DFT results

compound; space group; case; functional; remark; result; measured
Zn2CuMg2; Pmmn, no. 59; -; r2SCAN; -; "Cu 3d electron count per atom (filled states) 9.8; copper 3d band centre (filled states only, Fermi level at zero) -3.40 eV; Zn 3d electron count per atom (filled states) 10; zinc 3d band centre (filled states only, Fermi level at zero) -7.58 eV"; -
TlCdPr; P63/mmc, no. 194; -; r2SCAN; -; "real part ε_1 of the complex permittivity for 633 nm light 2.9; imaginary part of the relative permittivity at 633 nm 19"; -
GaIn3IrCa; Pmma, no. 51; -; r2SCAN; -; "Ir 5d electron count per atom (filled states) 8.2; iridium 5d band centre (filled states only, Fermi level at zero) -2.88 eV; In 5s electron count per atom (filled states) 1.1; indium 5s band centre (filled states only, Fermi level at zero) -5.95 eV; In 5p electron count per atom (filled states) 2.2; indium 5p band centre (filled states only, Fermi level at zero) -3.31 eV"; -
In4PtRhSr2; Amm2, no. 38; -; r2SCAN; -; ρλ along the worst axis 26.3 ×10⁻¹⁶ Ω m²; -
C30H38S12; P-1, no. 2; -; r2SCAN+rVV10; -; "distance between the nearest carbon and hydrogen atoms 1.08 Å; d_NN(C–C) 1.35 Å; distance between the nearest carbon and sulfur atoms 1.74 Å"; -
MoHgCsCl6; P312, no. 149; -; r2SCAN+U+rVV10; -; mean local plus induced spin moment per Mo atom 3 μ_B; -
Ru6Sc5Si; Immm, no. 71; -; r2SCAN; -; "reflectance at 450 nm 44 %; reflectance at 550 nm 40 %; reflectance at 633 nm 37 %; reflectance at 650 nm 37 %"; -
NiAs-type TiSb; P63/mmc, no. 194; -; r2SCAN; -; "d ln M/d ln V 6.58; B 94.2 GPa"; -
glaserite-type Mo2NaCs3O8; -; -; r2SCAN; -; "average partial charge on cesium by Bader partitioning 0.88 e; average partial charge on sodium by Bader partitioning 0.91 e; average partial charge on molybdenum by Bader partitioning 2.64 e; average partial charge on oxygen by Bader partitioning -1.10 e"; -
(NH4)2CdNi(SCN)6; P21/c, no. 14; -; r2SCAN+rVV10; -; "conduction-band density-of-states effective mass 16 mₑ; effective density of states in the conduction band at room temperature 1.7e+21 cm⁻³; energy offset of the next same-spin conduction band 0.00 eV; exchange splitting between the conduction band minima of the two spin channels 0.37 eV; hole effective mass 2.9 mₑ; effective hole mass for density of states calculations 1.9 mₑ"; -
α-Ta5Si3; -; -; r2SCAN; -; "total DOS at the Fermi energy calculated with SOC 0.35 per eV per atom; cohesive energy including spin-orbit coupling 7.12 eV/atom"; -
Al3GdSrO7 melilite; Cmm2, no. 35; -; r2SCAN shifted to the HSE06 gap; -; "RI (long-wavelength limit) 1.71; high-frequency relative permittivity 2.93; refractive index n (λ = 589 nm) 1.73; static electronic birefringence 0.027; Δn at 589 nm 0.028; Abbe no. 59"; -
AuSbPo; C2/c, no. 15; Mössbauer hyperfine parameters of 121Sb; r2SCAN+rVV10; -; "Sb isomer shift δ (vs. InSb) -2.77 mm/s; e²qQ for Sb 5.55 mm/s; principal component of the electric field gradient at the antimony site -12.7 ×10²¹ V/m²; η_Q(Sb) 0.89"; -
Sc6NS2; P21/c; -; r2SCAN; -; "reflectance at 450 nm 37 %; reflectance at 550 nm 41 %; reflectance at 633 nm 47 %; reflectance at 650 nm 48 %"; -
FeCeBa2O6; Fm-3m, no. 225; -; r2SCAN+U; -; "reflectance at 450 nm 22 %; reflectance at 550 nm 18 %; reflectance at 633 nm 14 %; reflectance at 650 nm 13 %"; -
TiHf2N2; C2/m, no. 12; -; r2SCAN; -; ρλ along the worst axis 27.9 ×10⁻¹⁶ Ω m²; -
NiMo3B3; Cmcm, no. 63; -; r2SCAN; -; "4d-projected local density of states at the Fermi level per eV per molybdenum atom 0.55; 3d-projected local density of states at the Fermi level per eV per nickel atom 0.45; 2p-projected local density of states at the Fermi level per eV per boron atom 0.085"; -
PuYCsI6; P312, no. 149; -; r2SCAN+U; -; mean atomic volume 54.0 Å3/atom; -
MoCeLi2F8; P-1, no. 2; -; r2SCAN+U; -; "E_above_hull 75 meV atom⁻¹; density 4.37 g/cm³"; -
TbRb3Sb2Te6; C2/m, no. 12; -; r2SCAN+rVV10; 4f levels left out; calculated smallest direct band-gap energy E_g,dir 1.75 eV; -
CuPt3Ta; C2/c, no. 15; -; r2SCAN; -; "real part ε_1 of the complex permittivity for 633 nm light 6.8; imaginary part of the relative permittivity at 633 nm 27"; -
Cs; I41/amd, no. 141; -; r2SCAN; -; calculated bandgap 0.00 eV; Cs (phase not stated): band gap 0 eV (metallic, no gap)
C8H3Cl2FN2; P21/c; -; r2SCAN+rVV10; -; conduction-band effective mass 11.00 mₑ; -
InCu2K3F9; C2/m, no. 12; -; HSE06; -; calculated bandgap 0.00 eV; -
Pt5CaSb; R-3, no. 148; -; r2SCAN; -; "ratio of absorption cross-section to particle volume for a small sphere suspended in water at wavelengths of 400 to 700 nm 14 μm²/μm³; ratio of absorption cross-section to particle volume for a small sphere suspended in water at wavelengths of 700 to 1350 nm 4.1 μm²/μm³"; -
Ag4Cu; P4/nmm, no. 129; -; r2SCAN; -; "average atomic basin volume of copper from Bader analysis 12.2 Å^3; average atomic basin volume of silver from Bader analysis 17.1 Å^3"; -
Nb5CrRu4; P4/mmm; -; r2SCAN; -; "wavelength of the dip in reflectivity 500 nm; reflectance at the local minimum of the reflection spectrum 57 %"; -
Hg2La; P6/mmm, no. 191; -; r2SCAN; metallic, and in good metals electrons carry most of the heat; "bulk-to-shear modulus ratio 2.33; longitudinal wave velocity 2.83 km s⁻¹; speed of sound (transverse waves) 1.48 km s⁻¹; Debye sound velocity v_D 1.65 km s⁻¹; Debye temperature (Θ_D) 165 K; minimal lattice thermal conductivity (k_min) 0.36 W/(m K)"; -
Tl2CsBrF2; P21/m, no. 11; -; r2SCAN+rVV10; -; "average atomic basin volume of cesium from Bader analysis 36.6 Å^3; average atomic basin volume of thallium from Bader analysis 31.0 Å^3; average atomic basin volume of bromine from Bader analysis 42.5 Å^3; average atomic basin volume of fluorine from Bader analysis 16.2 Å^3"; -
KHC2O4; P21/c, no. 14; -; r2SCAN+rVV10; -; conduction-band effective mass 2.20 mₑ; -
Hf3PrF15; R3m, no. 160; -; r2SCAN; -; "effective mass of conduction electrons within the a–b plane 12 mₑ; m_e* along c 17 mₑ"; -
C9H11AlN2; C2/m; -; HSE06; -; calculated bandgap 3.84 eV; -